Computed values

| Crystal | Symmetry | Method | Mean density of states in a window of roughly ±0.4 eV centred on E_F [states/eV per atom] |
|---|---|---|---|
| CGe4Si11 | Cm, No. 8 | MS0 | 0.022 |